Simulation summary

Crystal & Symmetry & System & Method & Remark & Result \\
\hline
Ta substituting for Cu at the Σ5 (310)[001] symmetric tilt grain boundary in θ-CuAl$_2$ & - & A = 0.91 nm² per solute & RPBE & not checked against measurements; a lower, rearranged form isn't counted & energy of the solute at its most stable segregation site minus that on a substitutional site in bulk CuAl$_2$ -0.45 eV \\
HZO & Pc, monoclinic & La at the Zr position next to N at the O position, polar orthorhombic phase, Hf and Zr in alternate (001) planes, charge +1, spin 1/2, on the O site with 2 Hf and 2 Zr at a mean 2.19 Å, about C1 symmetry, nucleus: N with 1 O at 1.35 Å, 1 Hf at 2.14 Å, 1 Zr at 2.17 Å and 1 La at 2.67 Å, part of the defect and with the most spin & HSE06 & - & isotropic ¹⁴N hfcc 24.9 MHz; dipolar hyperfine coupling T of ¹⁴N (A∥ = A$_{iso}$ + 2T) 35.6 MHz; ¹⁴N nuclear quadrupole coupling constant -6.10 MHz; η 0.72; atomic spin population (Voronoi partitioning) 0.667 electrons; s-orbital spin population in the atom's PAW sphere 0.017 electrons \\
zinc-blende ZnS(110) with 1 ML of H$_2$S (one per surface Zn), one-third dissociated into SH and H & - & band of the rock of SH2 bonded to Zn (mixed with the wag of SH2 bonded to Zn; the higher in wavenumber of 2 such; one mode per cell) at the reacting site after the step S-H* + HfCl4 → S-HfCl3* + HCl, 1.2 nm² surface cell & PBEsol & the product may have lower forms & band position (harmonic approximation) 678 1/cm \\
first transition state in the aqueous cleavage of the Ge-Ge bond of Ge(OH)-Ge at a corner of a ten-atom cage cut from germanium and capped with H, as on a (111) face (a cluster model of germanium) by water & - & 3 further explicit waters, in pure water, associative path; at this point: Ge-O forms and 2 H transfers & B3LYP-D4/C-PCM & - & Ge–Ge distance to the leaving group 2.589 angstrom; imaginary frequency magnitude 455 1/cm; germanium–oxygen separation along the forming bond 2.167 angstrom; ∠(incoming group···central atom–leaving group) 172 ° \\
A-type lanthanum oxide & - & C at the La position, net magnetization 2 μB (q = +3), 1 μB (q = +2) & DD-r²SCAN + one-dimensional multiphonon theory with HSE06 coupling & the same atoms are lower as another defect; the host also self-traps holes; such values missed their lab check badly, and real capture can be far faster & σ$_p$ (direct multiphonon, 300 K, q = +2) 3e-18 cm² \\
gaseous La(NCO)3 & - & name: tris(isocyanato)lanthanum & ωB97M-V//ωB97X-D3(BJ) & - & ΔE for cation relaxation from the neutral equilibrium structure -0.89 eV; E(anion//anion) − E(anion//neutral) -0.12 eV \\
near-interface V_Ga for SiO$_2$ on polar-face GaN & - & 6.0 Å deep in GaN from interface 1, the Ga-polar (0001) face of GaN in contact with SiO$_2$, 4-fold N coordinated & HSE06 & one site in one model; not converged with the cell's size; an unsure charge correction; this method missed its lab check & defect transition level above the valence band of GaN for charge -2 → -3, without lattice relaxation after the transition 2.86 eV; Franck-Condon relaxation energy in charge state -3 after the vertical transition from -2 0.69 eV; defect transition level above the valence band of GaN for charge -3 → -2, without lattice relaxation after the transition 1.63 eV; Franck-Condon relaxation energy in charge state -2 after the vertical transition from -3 0.54 eV; configuration-coordinate difference ΔQ between the -2 and -3 charge states 1.9 amu^½ Å \\
non-crystalline In–Ga–Zn oxide with [In]:[Ga]:[Zn] = 5:1:3 & - & O atom (bonded to 2 In, 1 Ga and 1 Zn; 2.47 Å from the defect) at an O vacancy with one H 3.0 Å away (charge -1; as H on metal; the missing O was bonded to 1 Ga and 2 Zn; the metals nearest to the vacant site are Ga at 1.6 Å, Zn at 1.7 Å, Zn at 2.0 Å, Zn at 3.0 Å and Zn at 3.2 Å) & r2SCAN & such values missed their lab check; a learned potential made the glass; it may ionize in a larger cell; metals trap two of the electrons, and in HSE06 such forms are almost never as stable as charge +1 & oxygen-17 quadrupolar coupling C_Q -2.89 MHz; quadrupole asymmetry parameter η 0.08 \\
W diffusion along the coincidence interface of Ru(0001) with two sheets of graphene & - & lattice-matched at 13:16 surface cells with a 13.9° twist, mismatch strain of -1% and -1% taken up by graphene & rev-vdW-DF2 & the same calculation in r2SCAN missed its lab check; an idealized interface & relative energy of substitutional W, referenced to the most stable W state there 0.00 eV; substitutional tungsten–ruthenium vacancy pair energy relative to the most stable tungsten state there 1.17 eV \\
the gas-phase ligand exchange WH2(O)F2 + SiH4 → WH3(O)F + SiH3F & - & - & PW6B95-D3(BJ)//ωB97X-D3(BJ) & not checked against measurements & molar reaction enthalpy Δ$_r$H at T = 298 K -30.6 kJ mol⁻¹ \\
(0001)-oriented wurtzite Al$_{0.67}$Sc$_{0.33}$N between shorted (110)-oriented molybdenum electrodes & - & 8 cation planes thick, ordered alloy with zigzag chains of the rarer cation, at -2% biaxial strain, bcc Mo strained to fit the film, abrupt single-domain model & r²SCAN+rVV10 & not checked against measurements; the electrode is strained by up to 6.3% & fraction of the bulk out-of-plane polarization retained at the center of the film 102 % \\
zirconium trialuminide & I4/mmm, tetragonal & O in an interstitial position next to a Zr-site vacancy, D0_23 structure & r²SCAN + defect scattering theory & not checked against measurements & direction-averaged residual resistivity per atomic percent in the dilute limit 63.4 μΩ cm per at.%; dilute-limit defect resistivity per at.% for current along a 47.8 μΩ cm per at.%; specific residual resistivity along the c axis (dilute limit) 94.8 μΩ cm per at.% \\